First-principles data

* Ta2Pd9Ag (I4/mmm), C_{i}: r²SCAN binding energy of an extra carbon atom to the host lattice -1.35 eV, change in cell volume induced by one extra carbon atom 8.5 Å^3, change in total magnetic moment of the cell on adding one C atom 0.00 Bohr magnetons
* RuBe2Zn (P4/mmm): r²SCAN signed spin polarisation of the current (majority +, minority −) 0.00 %, ħω_p (minimum over directions) 5.61 eV, maximum directional plasma frequency ω_p,max 6.76 eV, ρλ 9.6 10⁻¹⁶ Ω m², resistivity–mean free path product along the most favorable axis 8.6 10⁻¹⁶ Ω m², (ρλ)_max (worst axis) 12.5 10⁻¹⁶ Ω m²
* YZr4N (C2/c): r²SCAN theoretical bandgap energy 0.00 eV
* ZnIn2SnO6 (Ibca): the study of doping limits (r2SCAN+rVV10, against HSE06's band edges) p-type Fermi-level pinning energy above the valence-band maximum 1.91 eV, CBM energy minus n-type Fermi-level pinning energy -0.767 eV
* Sc5S7 (P-1): r²SCAN atomic volume 20.6 Å³/atom
* SrAcRh (Pmmn): r²SCAN net magnetic moment μ 0.00 μB/atom
* Y3N2 (R-3m): r2SCAN+D4 largest atom-resolved magnetic moment 0.08 Bohr magnetons, magnetization 0.00 T, Fermi-level spin polarization magnitude 0.00 %
* CsCeZnTe3 (Cmcm): r2SCAN+rVV10 bulk modulus 21 GPa
* Hf4Mn2In5 (Pbam): r²SCAN largest atom-resolved magnetic moment 3.37 Bohr magnetons, magnetization 0.28 T, Fermi-level spin polarization magnitude 1 %, energy by which FM order is favored over the best competing order 17 meV per magnetic atom
* CoZr6Cl15 (Im-3m), (100) surface: the study of adsorption in HSE06+D4 (starting from r2SCAN+rVV10's structures) E_ads of CO (HSE06+D4) -0.47 eV
* 413 MAX phase AlTi4N3, (10-10) facet: r²SCAN Cl adsorption energy (r2SCAN) -2.237 eV
* Sr2OsH6 (Fm-3m): r²SCAN net magnetic moment μ 0.00 μB/atom
* Cs2SiF6 (Fm-3m): G₀W₀@r2SCAN (with r2SCAN's spin-orbit coupling added) theoretical minimum direct band gap (G0W0+SOC) 12.16 eV, theoretical minimum direct gap minus fundamental gap from G0W0 with spin-orbit coupling 0.00 eV
* LiRhAl2 (Fm-3m): r²SCAN elastic shear modulus 66 GPa, Young modulus 169 GPa
* CdZnSe2 (P-4m2): r2SCAN+rVV10, without spin-orbit coupling, over all directions CBM effective mass 0.12 m_0
* thortveitite-type Co2As2O7: r²SCAN E_form -1.28 eV atom⁻¹
* Li2Pb2S3 (R-3m): HSE06+D3 theoretical minimum direct band gap 1.68 eV, theoretical density 5.96 g cm⁻³, energy relative to competing phases 35 meV/atom
* Ta3Ga2 (P4/mbm), (211) surface: r²SCAN surface energy σ 2.42 J m⁻²
* LiMgGaF6 (P4_2nm): r2SCAN+rVV10 bulk modulus 90 GPa
* Cu2SnSe2S (Cc): HSE atomic volume 22.5 Å³/atom
* Pr2Ir3Al9 (Cmcm), H_{i}: r²SCAN (remark: 4f moments left out) binding energy of an extra hydrogen atom to the host lattice 0.50 eV, change in cell volume induced by one extra hydrogen atom 0.7 Å^3, change in total magnetic moment of the cell on adding one H atom 0.00 Bohr magnetons
* MgZn2S3 (Cc): r²SCAN E_form -1.20 eV atom⁻¹
* Y2Nb2C3 (C2/m): r²SCAN E_form -0.58 eV atom⁻¹
* BaCdGeTe4 (Ama2), (311) facet: r2SCAN+rVV10 surface energy σ 0.43 J m⁻²